Calculated properties

compound	system	functional	remark	result
a-Si3N4 with 4.3 NH2/nm² and 4.3 NH/nm²	tetraisopropoxohafnium adsorbed, supercell area of 2.33 nm²	HSE06-D3(BJ)//r²SCAN+rVV10	not checked against measurements; one patch of a glass that a learned potential made; the slab has a lower form	non-dissociative adsorption energy (negative if bound) -2.15 eV
gas-phase reaction SiHMe3 + NH3 → SiHMe2(NH2) + CH4	-	ωB97M-V//PBE0-D3(BJ)	not checked against measurements; the barrier from the reactants' complex may be much higher	ΔH‡ (298 K), one step, relative to separated reactants 208.2 kJ mol⁻¹; one-step Gibbs free energy barrier at 298 K and 1 bar relative to the separated reactants 248 kJ mol⁻¹; one-step Gibbs free energy barrier at 500 K and 1 bar relative to the separated reactants 278 kJ mol⁻¹; one-step Gibbs free energy barrier at 700 K and 1 bar relative to the separated reactants 307 kJ mol⁻¹
polar Pca2₁ phase of ZrO2 with 3.12 cat.% Sc and 3.12 cat.% Ta	no applied stress, one SQS realization with cell contents Zr30ScTaO64	DFT-PBEsol	not checked against measurements	a lattice parameter 5.251 angstrom; b 5.043 angstrom; cell parameter c 5.065 angstrom
perovskite SrTiO3:Mg,Ta (1 Mg_Ti + 2 Ta_Ti per 8 f.u.)	lowest-energy configuration found, zero stress, space group P1, pseudocubic axes with a ≤ b ≤ c	r²SCAN+rVV10	not checked against measurements; its symmetry isn't settled; omits the quantum motion that keeps real SrTiO3 non-polar; includes local shifts around the defects	average Ti polar off-centering along a 0.017 angstrom; average Ti polar off-centering along b 0.017 angstrom; average Ti polar off-centering along c 0.048 angstrom
transition state of the gas-phase oxidative addition Ir(acac)(cod) + H2 → IrH2(acac)(cod)	singlet path; acac: acetylacetonate, cod: 1,5-cyclooctadiene	ωB97X-D3(BJ)	-	imaginary frequency magnitude 553 cm-1; Hirshfeld charge of the first reactant fragment -0.01 e
amorphous In-Ga-Zn oxide (In:Ga:Zn = 1:3:2)	O atom (bonded to 1 In, 1 Ga and 2 Zn; 2.96 Å from the defect) at an O vacancy holding two H (charge +2; as one H on metal and a hydroxyl; the missing O was bonded to 2 Ga and 1 Zn; nearest metals Ga at 1.7 Å, Zn at 1.9 Å, Ga at 2.5 Å, Ga at 3.1 Å and In at 3.5 Å)	DFT-r2SCAN	such values missed their lab check; a learned potential made the glass	NQCC C_Q for ¹⁷O -4.40 MHz; quadrupolar asymmetry parameter ηQ 0.84
4H-CSi	interstitial Ag, spin-polarized, total moment 0 μB at charge state +1 and 1 μB at charge state 0	HSE06 + one-dimensional multiphonon theory	one charge is never the lowest (negative U); one vibration describes it poorly; from an extrapolated curve; other routes probably dominate; such values missed their lab check badly, and real capture can be far faster	σn(T = 300 K) for direct multiphonon capture of an electron at a defect of charge +1 7.6e-17 cm²; σn(T = 150 K) for direct multiphonon capture of an electron at a defect of charge +1 7.8e-20 cm²; σn(T = 450 K) for direct multiphonon capture of an electron at a defect of charge +1 6.9e-16 cm²; electron capture coefficient Cn at room temperature by direct multiphonon capture, initial charge state +1 1.5e-09 cm³/s; thermal activation energy of σn near 300 K, electron capture at q = +1 0.18 eV
breakup of the free negative ion MnH⁻ into atomic manganese and H⁻	-	ωB97M-V//ωB97X-D3(BJ)	not checked against measurements	0 K dissociation energy 1.61 eV
Si	pair made of interstitial H and interstitial N, charge 0, C1 symmetry, local vibrational mode: the highest of 4, mainly a stretch of N-H	HSE06 at r²SCAN's lattice	the structure may be metastable in r2SCAN	harmonic frequency calculated in the 64-atom host supercell with one k-point 3444 cm-1
gas-phase electron-impact dissociative ionization e + GaCl(AsH3) → Ga(AsH3)⁺ + Cl + 2e	-	ωB97M-V//ωB97X-D3(BJ)	not checked against measurements	0 K thermochemical threshold energy 10.10 eV
TiCl4 adsorbed on GaN(0001), with H on three in four of the top Ga atoms	molecularly adsorbed at 0.95 per nm²	r²SCAN+rVV10	the slab has an unscreened polarization field; a bond of the surface opens	shortest interfacial Cl-Ga bond, adsorbate Cl to substrate Ga 2.42 angstrom; shortest interfacial Ti-H bond, adsorbate Ti to substrate H 1.89 angstrom; maximum change in Ti–Cl bond length upon adsorption 0.227 angstrom
[Mg(C2H4NO2)(H2O)4]+ in aqueous media	octahedral, singlet, ligand bound by 1 amine N and 1 carboxyl O; ligand, in any protonation state: glycinate	B3LYP-D4/C-PCM with no outer waters	-	highest harmonic frequency 3842 cm-1